Relaxed structures from a DFT study of Te on Ge's site at the perfect screw dislocation in Ge (Fd-3m)

They can include metastable forms and reference structures, such as a clean host or a free molecule. Learned potentials proposed many of the starting structures, and made any amorphous part.

The defect in the dipole's cell (Ge575Te), relaxed in r2SCAN:
576
Lattice="21.2816 -19.7002 2.0054 20.7081 19.7002 -2.014 0 0 16.0607" pbc="T T T"
Ge 30.172 10.252 -1.01
Ge 27.838 9.48 -0.777
Ge 13.866 6.905 -0.655
Ge 13.87 9.364 -0.72
Ge 25.519 6.201 -0.562
Ge 16.187 10.21 -0.581
Ge 23.175 10.288 -0.568
Ge 25.488 13.592 -0.611
Ge 18.553 6.138 -0.484
Ge 20.867 6.985 -0.476
Ge 20.857 9.444 -0.522
Ge 16.184 12.671 -0.547
Ge 23.168 12.749 -0.516
Ge 18.5 13.511 -0.472
Ge 18.586 3.681 -0.336
Ge 18.474 15.969 -0.337
Ge 20.781 16.825 -0.315
Ge 20.717 19.28 -0.058
Ge 27.776 -0.414 0.04
Ge 16.448 0.378 -0.026
Ge 23.296 0.44 -0.047
Ge 40.807 0.405 0.003
Ge 14.19 -0.475 0.053
Ge 5.842 0.473 0.085
Te 30.226 0.636 0.119
Ge 25.763 -3.649 0.428
Ge 14.115 -2.938 0.377
Ge 5.715 2.922 0.374
Ge 36.058 3.618 0.381
Ge 33.733 2.752 0.498
Ge 28.107 -2.836 0.596
Ge 8.048 3.672 0.631
Ge 11.826 -6.296 0.745
Ge 11.836 -3.876 0.668
Ge 8.046 6.152 0.736
Ge 30.456 -6.957 0.891
Ge 31.354 6.966 0.87
Ge 31.358 9.428 0.944
Ge 30.461 -9.429 0.961
Ge 10.359 9.423 1.017
Ge 9.472 -6.987 1.08
Ge 10.36 6.955 1.095
Ge 32.765 -6.139 1.234
Ge 29.006 6.254 1.205
Ge 12.694 10.201 1.236
Ge 29.008 3.822 1.294
Ge 26.675 10.291 1.28
Ge 26.675 12.759 1.343
Ge 32.751 -3.647 1.356
Ge 7.066 -2.775 1.436
Ge 12.753 2.798 1.408
Ge 15.052 6.104 1.399
Ge 17.362 9.403 1.442
Ge 24.349 9.473 1.422
Ge 15.009 13.49 1.447
Ge 22.039 6.17 1.539
Ge 17.37 6.943 1.494
Ge 24.354 7.013 1.459
Ge 19.679 10.245 1.484
Ge 19.669 12.703 1.527
Ge 21.983 13.548 1.515
Ge 4.752 -3.64 1.559
Ge 35.096 -2.931 1.588
Ge 26.711 2.92 1.589
Ge 15.072 3.643 1.553
Ge 10.756 -0.568 1.676
Ge 19.761 2.857 1.706
Ge 22.066 3.71 1.681
Ge 21.952 16.005 1.658
Ge 34.935 -0.487 1.88
Ge 17.539 -0.455 2.043
Ge 24.417 -0.389 2.016
Ge 2.292 0.441 1.985
Ge 12.972 0.37 1.967
Ge 19.839 0.403 1.992
Ge 37.27 0.374 1.981
Ge 26.694 0.472 2.039
Ge 6.979 -0.34 2.114
Ge 20.039 -16.839 2.27
Ge 22.345 -15.983 2.294
Ge 22.244 -3.695 2.314
Ge 17.595 -2.911 2.283
Ge 37.242 2.823 2.343
Ge 22.32 -13.525 2.432
Ge 19.956 -7 2.443
Ge 15.287 -3.756 2.386
Ge 24.553 -2.839 2.371
Ge 4.544 3.742 2.387
Ge 17.653 -12.768 2.471
Ge 24.635 -12.683 2.512
Ge 17.645 -10.305 2.526
Ge 24.634 -10.222 2.549
Ge 19.965 -9.46 2.485
Ge 15.3 -6.213 2.523
Ge 22.271 -6.154 2.458
Ge 15.329 -13.61 2.558
Ge 26.957 -6.915 2.636
Ge 10.626 -2.894 2.615
Ge 12.985 -9.499 2.731
Ge 26.951 -9.375 2.693
Ge 12.988 -7.048 2.739
Ge 32.509 3.594 2.654
Ge 29.292 -6.106 2.839
Ge 29.323 -3.626 2.755
Ge 9.202 3.007 2.764
Ge 32.53 6.074 2.794
Ge 9.107 0.597 3.049
Ge 30.175 10.261 3.011
Ge 30.019 0.39 3.143
Ge 33.976 -7.042 3.235
Ge 8.299 -6.131 3.16
Ge 30.176 2.852 3.205
Ge 11.549 6.114 3.173
Ge 8.316 -3.656 3.281
Ge 11.553 3.643 3.318
Ge 27.844 7.01 3.276
Ge 13.866 9.394 3.294
Ge 27.845 9.473 3.262
Ge 31.626 -2.836 3.417
Ge 13.874 6.93 3.362
Ge 16.189 10.215 3.432
Ge 23.17 10.28 3.444
Ge 25.483 13.579 3.39
Ge 18.544 6.13 3.527
Ge 25.52 6.199 3.463
Ge 20.86 6.977 3.535
Ge 20.853 9.437 3.489
Ge 16.182 12.675 3.463
Ge 23.164 12.74 3.494
Ge 18.497 13.518 3.541
Ge 36.274 -3.75 3.593
Ge 3.547 -2.836 3.627
Ge 16.263 2.816 3.621
Ge 25.54 3.74 3.599
Ge 38.584 -2.909 3.691
Ge 23.233 2.892 3.712
Ge 18.575 3.67 3.672
Ge 18.474 15.977 3.677
Ge 20.78 16.828 3.701
Ge 38.524 -0.451 3.927
Ge 3.384 -0.392 3.978
Ge 21.004 -0.423 4.028
Ge 16.308 0.37 3.995
Ge 23.287 0.437 4.003
Ge 33.913 0.354 4.041
Ge 40.829 0.403 3.982
Ge 20.702 19.282 3.975
Ge 13.989 -0.491 4.103
Ge 27.92 -0.343 4.091
Ge 5.641 0.46 4.062
Ge 23.521 -16.806 4.274
Ge 18.852 -16.03 4.309
Ge 18.763 -3.734 4.308
Ge 21.069 -2.878 4.288
Ge 21.145 -12.724 4.45
Ge 18.787 -6.193 4.443
Ge 14.112 -2.939 4.39
Ge 5.714 2.922 4.389
Ge 36.059 3.641 4.419
Ge 18.828 -13.57 4.457
Ge 25.807 -13.502 4.522
Ge 21.136 -10.264 4.495
Ge 16.473 -9.496 4.55
Ge 23.454 -9.424 4.541
Ge 16.472 -7.035 4.518
Ge 23.444 -6.964 4.493
Ge 25.734 -3.66 4.45
Ge 31.716 -0.559 4.529
Ge 14.152 -12.805 4.617
Ge 25.76 -6.122 4.597
Ge 11.78 -3.69 4.644
Ge 28.035 -2.791 4.602
Ge 33.744 2.788 4.561
Ge 28.128 -12.687 4.699
Ge 14.157 -10.345 4.687
Ge 28.129 -10.229 4.716
Ge 11.781 -6.17 4.747
Ge 7.992 3.859 4.686
Ge 8.002 6.278 4.766
Ge 30.469 -6.986 4.907
Ge 31.345 6.934 4.87
Ge 30.458 -9.447 4.974
Ge 10.366 9.425 5.033
Ge 31.353 9.404 4.953
Ge 9.466 -6.972 5.106
Ge 10.356 6.965 5.104
Ge 32.826 -6.304 5.24
Ge 29.029 6.131 5.233
Ge 32.839 -3.886 5.32
Ge 29.034 3.647 5.301
Ge 12.701 10.192 5.282
Ge 26.658 10.313 5.289
Ge 7.075 -2.816 5.417
Ge 15.049 6.09 5.412
Ge 24.341 9.474 5.437
Ge 26.657 12.77 5.36
Ge 12.763 2.76 5.455
Ge 17.368 6.937 5.509
Ge 24.343 7.014 5.473
Ge 17.362 9.399 5.454
Ge 19.68 10.244 5.496
Ge 19.673 12.705 5.537
Ge 15.022 13.479 5.471
Ge 21.99 13.553 5.526
Ge 4.757 -3.66 5.559
Ge 35.112 -2.94 5.612
Ge 26.698 2.907 5.618
Ge 15.079 3.622 5.572
Ge 22.029 6.173 5.553
Ge 9.074 0.55 5.689
Ge 19.749 2.858 5.718
Ge 22.055 3.714 5.693
Ge 21.963 16.013 5.668
Ge 35.185 -0.474 5.929
Ge 17.535 -0.458 6.007
Ge 6.858 -0.387 5.977
Ge 2.293 0.439 6.046
Ge 19.818 0.403 5.98
Ge 37.444 0.374 6.004
Ge 26.709 0.462 6.015
Ge 24.428 -0.398 6.062
Ge 12.854 0.325 6.131
Ge 20.041 -16.844 6.276
Ge 22.348 -15.994 6.302
Ge 22.234 -3.697 6.337
Ge 17.586 -2.913 6.289
Ge 37.277 2.819 6.35
Ge 22.324 -13.535 6.444
Ge 15.281 -3.763 6.404
Ge 24.54 -2.846 6.393
Ge 4.541 3.74 6.398
Ge 17.653 -12.758 6.49
Ge 24.639 -12.694 6.527
Ge 17.646 -10.299 6.543
Ge 19.963 -9.458 6.503
Ge 19.953 -6.999 6.463
Ge 15.298 -6.221 6.53
Ge 22.267 -6.155 6.476
Ge 15.335 -13.6 6.588
Ge 24.63 -10.236 6.563
Ge 26.948 -6.959 6.64
Ge 9.202 2.873 6.632
Ge 12.974 -9.504 6.713
Ge 26.956 -9.423 6.7
Ge 12.977 -7.042 6.702
Ge 29.272 -3.68 6.709
Ge 32.504 3.622 6.69
Ge 29.275 -6.147 6.842
Ge 10.628 -3.021 6.777
Ge 32.521 6.1 6.816
Ge 30.17 10.251 7.016
Ge 31.788 -0.657 7.089
Ge 10.726 -0.612 7.063
Ge 8.277 -6.127 7.183
Ge 11.529 6.107 7.183
Ge 27.825 7.031 7.233
Ge 27.834 9.482 7.248
Ge 33.99 -7.059 7.298
Ge 8.276 -3.657 7.328
Ge 31.635 -3.07 7.264
Ge 30.188 2.852 7.332
Ge 11.512 3.634 7.302
Ge 13.876 9.352 7.311
Ge 13.869 6.897 7.376
Ge 16.191 10.201 7.449
Ge 25.484 13.599 7.413
Ge 18.55 6.14 7.545
Ge 25.512 6.202 7.472
Ge 20.853 9.446 7.506
Ge 23.171 10.291 7.459
Ge 16.193 12.661 7.48
Ge 23.165 12.752 7.512
Ge 36.295 -3.764 7.601
Ge 3.567 -2.836 7.63
Ge 16.278 2.826 7.648
Ge 25.524 3.745 7.61
Ge 20.862 6.987 7.552
Ge 18.506 13.507 7.558
Ge 38.597 -2.913 7.717
Ge 23.218 2.894 7.722
Ge 18.582 3.682 7.692
Ge 18.487 15.965 7.692
Ge 20.79 16.824 7.715
Ge 33.902 0.315 7.927
Ge 38.561 -0.458 7.985
Ge 3.523 -0.388 8
Ge 20.944 -0.424 8.041
Ge 16.447 0.38 8.004
Ge 23.228 0.438 8.002
Ge 40.834 0.407 8.021
Ge 20.731 19.279 7.967
Ge 14.19 -0.474 8.083
Ge 27.837 -0.399 8.074
Ge 5.841 0.473 8.112
Ge 23.516 -16.804 8.296
Ge 18.872 -16.021 8.322
Ge 18.749 -3.73 8.323
Ge 21.052 -2.878 8.303
Ge 30.062 0.537 8.319
Ge 14.115 -2.938 8.406
Ge 5.715 2.921 8.403
Ge 36.078 3.626 8.419
Ge 18.839 -13.564 8.468
Ge 25.809 -13.503 8.546
Ge 21.152 -12.721 8.46
Ge 21.141 -10.263 8.508
Ge 16.461 -7.033 8.536
Ge 23.447 -6.964 8.506
Ge 18.776 -6.189 8.459
Ge 25.74 -3.671 8.455
Ge 33.766 2.757 8.537
Ge 14.144 -12.781 8.636
Ge 16.469 -9.493 8.567
Ge 23.458 -9.422 8.554
Ge 25.767 -6.131 8.602
Ge 28.058 -2.828 8.606
Ge 14.142 -10.311 8.701
Ge 11.836 -3.877 8.697
Ge 8.047 3.669 8.661
Ge 28.123 -12.669 8.766
Ge 28.126 -10.217 8.761
Ge 11.826 -6.297 8.774
Ge 8.046 6.148 8.767
Ge 30.469 -6.984 8.914
Ge 31.347 6.972 8.889
Ge 30.464 -9.448 8.991
Ge 31.356 9.433 8.971
Ge 9.472 -6.988 9.108
Ge 10.361 6.948 9.128
Ge 10.362 9.414 9.05
Ge 28.992 6.279 9.221
Ge 32.801 -6.223 9.261
Ge 32.811 -3.766 9.346
Ge 28.983 3.854 9.272
Ge 12.703 10.174 9.277
Ge 26.665 10.312 9.296
Ge 12.753 2.799 9.44
Ge 15.051 6.105 9.436
Ge 26.669 12.774 9.367
Ge 7.065 -2.773 9.466
Ge 17.37 6.943 9.527
Ge 24.344 7.023 9.485
Ge 17.362 9.402 9.476
Ge 24.344 9.482 9.45
Ge 19.678 10.245 9.516
Ge 15.022 13.471 9.479
Ge 21.982 13.549 9.548
Ge 4.748 -3.635 9.586
Ge 35.126 -2.95 9.613
Ge 26.704 2.923 9.615
Ge 15.071 3.644 9.587
Ge 22.031 6.175 9.57
Ge 19.669 12.703 9.561
Ge 10.756 -0.567 9.704
Ge 19.752 2.86 9.738
Ge 22.055 3.716 9.709
Ge 21.952 16.006 9.693
Ge 35.084 -0.494 9.897
Ge 24.374 -0.396 10.045
Ge 2.301 0.441 10.014
Ge 12.972 0.371 9.998
Ge 19.817 0.406 10.037
Ge 37.374 0.374 10.008
Ge 26.635 0.462 9.982
Ge 17.524 -0.454 10.082
Ge 6.975 -0.339 10.143
Ge 20.048 -16.838 10.294
Ge 22.351 -15.982 10.322
Ge 22.232 -3.699 10.345
Ge 17.591 -2.911 10.317
Ge 15.284 -3.756 10.418
Ge 24.537 -2.843 10.392
Ge 37.276 2.824 10.367
Ge 4.546 3.742 10.418
Ge 22.322 -13.524 10.461
Ge 17.658 -12.763 10.502
Ge 24.637 -12.685 10.541
Ge 19.965 -9.46 10.515
Ge 19.953 -7 10.473
Ge 22.268 -6.156 10.486
Ge 15.338 -13.606 10.59
Ge 17.648 -10.302 10.556
Ge 24.634 -10.224 10.578
Ge 15.299 -6.213 10.554
Ge 10.626 -2.892 10.643
Ge 26.951 -9.383 10.721
Ge 26.956 -6.925 10.658
Ge 29.31 -3.661 10.728
Ge 32.559 3.657 10.658
Ge 12.983 -9.497 10.759
Ge 12.986 -7.046 10.769
Ge 9.201 3.007 10.796
Ge 32.546 6.124 10.817
Ge 29.294 -6.133 10.853
Ge 30.088 0.607 10.927
Ge 30.173 10.274 11.035
Ge 9.104 0.597 11.079
Ge 8.298 -6.126 11.187
Ge 30.206 3.019 11.184
Ge 11.549 6.114 11.209
Ge 33.996 -7.079 11.274
Ge 8.316 -3.653 11.31
Ge 31.648 -2.956 11.331
Ge 27.822 7.065 11.269
Ge 13.866 9.393 11.341
Ge 27.833 9.512 11.277
Ge 11.552 3.643 11.351
Ge 13.873 6.929 11.403
Ge 25.483 13.581 11.423
Ge 25.515 6.213 11.484
Ge 20.852 9.439 11.522
Ge 16.19 10.212 11.469
Ge 23.169 10.283 11.476
Ge 16.183 12.671 11.503
Ge 23.164 12.742 11.527
Ge 36.295 -3.772 11.615
Ge 25.525 3.753 11.607
Ge 18.543 6.133 11.561
Ge 20.858 6.98 11.568
Ge 18.497 13.516 11.578
Ge 38.6 -2.916 11.723
Ge 3.547 -2.836 11.66
Ge 16.261 2.818 11.655
Ge 23.225 2.899 11.737
Ge 18.572 3.673 11.707
Ge 18.472 15.976 11.717
Ge 20.778 16.827 11.738
Ge 27.985 -0.34 11.925
Ge 38.577 -0.457 11.963
Ge 3.382 -0.392 12.014
Ge 16.301 0.372 12.034
Ge 23.285 0.445 12.034
Ge 34.04 0.383 11.981
Ge 40.866 0.404 12.02
Ge 20.703 19.281 12.024
Ge 31.835 -0.608 12.098
Ge 13.984 -0.489 12.137
Ge 21.003 -0.419 12.065
Ge 5.639 0.46 12.096
Ge 23.524 -16.806 12.303
Ge 18.875 -16.023 12.339
Ge 18.764 -3.73 12.341
Ge 21.07 -2.874 12.321
Ge 14.112 -2.937 12.422
Ge 5.713 2.923 12.421
Ge 36.092 3.652 12.438
Ge 18.839 -13.563 12.486
Ge 21.154 -12.716 12.48
Ge 21.143 -10.256 12.525
Ge 16.476 -7.026 12.549
Ge 23.455 -6.951 12.52
Ge 18.791 -6.187 12.474
Ge 25.748 -3.638 12.462
Ge 25.808 -13.501 12.553
Ge 14.169 -12.781 12.644
Ge 16.481 -9.485 12.58
Ge 23.463 -9.414 12.57
Ge 25.776 -6.107 12.619
Ge 28.068 -2.778 12.58
Ge 33.777 2.808 12.551
Ge 28.129 -12.686 12.729
Ge 14.166 -10.326 12.716
Ge 28.13 -10.229 12.745
Ge 11.779 -3.685 12.674
Ge 7.992 3.861 12.718
Ge 11.781 -6.163 12.775
Ge 8.001 6.281 12.798
Ge 30.467 -6.986 12.931
Ge 31.357 6.97 12.893
Ge 30.459 -9.447 13.003
Ge 31.357 9.432 12.979
Ge 9.466 -6.962 13.134
Ge 10.355 6.971 13.137
Ge 10.362 9.434 13.067
Ge 28.987 3.783 13.224
Ge 29.017 6.234 13.221
Ge 32.826 -6.308 13.256
Ge 32.836 -3.888 13.324
Ge 12.691 10.218 13.32
Ge 26.658 10.315 13.324
Ge 7.076 -2.815 13.449
Ge 15.049 6.089 13.449
Ge 26.658 12.771 13.394
Ge 12.763 2.759 13.488
Ge 17.368 6.937 13.545
Ge 24.345 7.017 13.502
Ge 17.363 9.4 13.491
Ge 24.342 9.476 13.467
Ge 19.681 10.244 13.53
Ge 15.012 13.488 13.504
Ge 4.757 -3.659 13.593
Ge 35.119 -2.95 13.617
Ge 26.7 2.945 13.62
Ge 15.079 3.622 13.607
Ge 22.032 6.174 13.584
Ge 19.674 12.705 13.573
Ge 21.99 13.552 13.561
Ge 9.073 0.551 13.721
Ge 19.752 2.86 13.749
Ge 22.056 3.716 13.723
Ge 21.962 16.012 13.704
Ge 35.22 -0.484 13.917
Ge 26.835 0.496 13.934
Ge 17.539 -0.456 14.041
Ge 6.858 -0.387 14.01
Ge 19.823 0.405 14.016
Ge 37.471 0.378 14.021
Ge 24.513 -0.377 14.051
Ge 2.294 0.438 14.089
Ge 12.851 0.325 14.165
Ge 20.053 -16.842 14.309
Ge 22.357 -15.99 14.336
Ge 17.589 -2.909 14.321
Ge 15.284 -3.758 14.435
Ge 22.255 -3.682 14.363
Ge 24.57 -2.826 14.416
Ge 37.282 2.82 14.379
Ge 4.542 3.742 14.431
Ge 22.33 -13.53 14.476
Ge 17.665 -12.749 14.519
Ge 19.973 -9.448 14.533
Ge 19.964 -6.989 14.493
Ge 22.282 -6.143 14.504
Ge 15.347 -13.587 14.614
Ge 24.644 -12.688 14.558
Ge 17.655 -10.289 14.573
Ge 24.635 -10.228 14.593
Ge 15.302 -6.214 14.56
Ge 31.863 -0.669 14.643
Ge 12.981 -9.488 14.742
Ge 26.961 -9.413 14.73
Ge 12.98 -7.03 14.732
Ge 26.953 -6.946 14.667
Ge 29.269 -3.657 14.711
Ge 9.202 2.874 14.663
Ge 32.56 3.68 14.679
Ge 10.628 -3.02 14.808
Ge 32.538 6.147 14.84
Ge 29.277 -6.13 14.864
Ge 10.723 -0.612 15.097
Ge 8.278 -6.126 15.214
Ge 31.619 -3.023 15.239
Ge 30.185 3.13 15.216
Ge 11.528 6.11 15.213
Ge 33.969 -7.021 15.342
Ge 11.511 3.636 15.333
Ge 27.834 7.028 15.278
Ge 8.277 -3.657 15.36
Ge 36.272 -3.754 15.636
Ge 25.535 3.744 15.64
Ge 3.567 -2.838 15.666
Ge 16.282 2.823 15.679
Ge 23.229 2.895 15.747
Ge 38.578 -2.908 15.75
Ge 33.868 0.324 15.847
Ge 38.521 -0.455 16.037
Ge 3.525 -0.391 16.038
Ge 20.991 -0.418 16.057
Ge 23.517 -16.804 16.331
Ge 21.069 -2.872 16.332
Ge 18.877 -16.019 16.353
Ge 18.761 -3.722 16.351
Ge 18.842 -13.561 16.499
Ge 21.156 -12.716 16.491
Ge 21.146 -10.257 16.539
Ge 23.458 -6.952 16.537
Ge 18.785 -6.182 16.488
Ge 25.811 -13.499 16.578
Ge 16.479 -9.481 16.596
Ge 23.464 -9.414 16.585
Ge 16.469 -7.023 16.565
Ge 25.781 -6.117 16.635
Ge 14.162 -12.756 16.66
Ge 14.152 -10.292 16.728
Ge 28.124 -12.662 16.797
Ge 28.126 -10.207 16.793
